Within r2SCAN+rVV10, the band of the antisymmetric deformation of CH3 bonded to Si (4 modes per cell) at the reacting site after the step O-H* + SiMe3Cl → O-SiMe2Cl* + CH4 on (101)-oriented alpha-cristobalite SiO2 with 4.9 Q3 Si-OH surface sites per nm² (supercell cross-section 1.6 nm²) (remark: such values missed their lab check in r2SCAN+rVV10; the product may have lower forms) is found to have a harmonic frequency ω of the band's lowest-frequency mode of 1430 1/cm, a highest harmonic frequency in the band of 1446 1/cm, a harmonic vibrational wavenumber for light polarised along the surface normal of 1442 1/cm and a harmonic IR band position for light polarized parallel to the surface of 1435 1/cm. The band of the rock of CH3 bonded to Si (the highest in wavenumber of 3 such; 3 modes per cell) at the reacting site after the step SiMe3(NMe2) → SiMe3* + NMe2* on adsorbate-free α-Al2O3(0001) (supercell cross-section 1.4 nm²) was studied in r2SCAN+rVV10 (remark: such values missed their lab check in r2SCAN+rVV10; the product may have lower forms), where its harmonic frequency ω of the band's lowest-frequency mode equals 867 1/cm, its highest harmonic frequency in the band equals 878 1/cm, its harmonic vibrational wavenumber for light polarised along the surface normal equals 868 1/cm and its harmonic IR band position for light polarized parallel to the surface equals 874 1/cm. The band of the Ge-O stretch of OH bonded to Ge (3 modes per cell) at the reacting site before the step O-H* + SiMe3(NMe2) → O-SiMe3* + HNMe2 on 2×1-reconstructed (100) face of germanium with each row consisting of identically oriented OH–Ge–Ge–H dimers (supercell cross-section 1.3 nm²) was studied in r2SCAN+rVV10, where its harmonic frequency ω of the band's lowest-frequency mode equals 641 1/cm and its highest harmonic frequency in the band equals 654 1/cm. The band of the umbrella of CH3 bonded to Si (3 modes per cell) at the reacting site after the step N-H* + SiMe3(NMe2) → N-SiMe3* + HNMe2 on 2×1-reconstructed (100) face of silicon with each row consisting of identically oriented NH2–Si–Si–H dimers (supercell cross-section 1.2 nm²) was studied in r2SCAN+rVV10 (remark: the product may have lower forms), where its harmonic frequency ω of the band's lowest-frequency mode equals 1258 1/cm and its highest harmonic frequency in the band equals 1269 1/cm. Within r2SCAN+rVV10, the band of the Si-N stretch of NH2 bonded to Hf and Si (mixed with the motion of the slab's own bonds; 4 modes per cell) at the reacting site before the step N-HfCl3* + NH3 → N-HfCl2(NH2)* + HCl (earlier: HfCl4 binds at N-H and loses Cl as HCl) on β-Si3N4(0001) with NH2 and NH coverages of 6.0 and 6.0 nm⁻² (supercell cross-section 1.5 nm²) (remark: such values missed their lab check in r2SCAN+rVV10) is found to have a harmonic frequency ω of the band's lowest-frequency mode of 770 1/cm, a highest harmonic frequency in the band of 841 1/cm, a harmonic vibrational wavenumber for light polarised along the surface normal of 830 1/cm and a harmonic IR band position for light polarized parallel to the surface of 790 1/cm. Within r2SCAN+rVV10, the band of the Hf-O stretch of OH bonded to Hf (mixed with the torsion of OH bonded to Hf; 2 modes per cell) at the reacting site before the step O-H* + HfI4 → O-HfI3* + HI on OH-covered monoclinic HfO2(-111) (2.3 terminal OH nm⁻², 2.3 bridging OH nm⁻²) (supercell cross-section 1.3 nm²) (remark: such values missed their lab check in r2SCAN+rVV10; less sure, as it couples to atoms that were held) is found to have a harmonic frequency ω of the band's lowest-frequency mode of 518 1/cm, a highest harmonic frequency in the band of 542 1/cm, a harmonic vibrational wavenumber for light polarised along the surface normal of 541 1/cm and a harmonic IR band position for light polarized parallel to the surface of 529 1/cm.